Computed values

MgTaRuIr in F-43m, (331) surface by r²SCAN -> specific surface energy 2.80 J/m^2
monoclinic Ga5 N1 O6 in No. 12, (401) surface plane by r2SCAN+rVV10 -> specific surface energy 1.33 J/m^2
LaRu2ZnP in P4/nmm, (112) surface by r²SCAN -> specific surface energy 1.43 J/m^2
triclinic Cd3 In1 Mg8 Te12 in No. 1, (11$\bar{1}$) surface plane by r²SCAN -> specific surface energy 0.40 J/m^2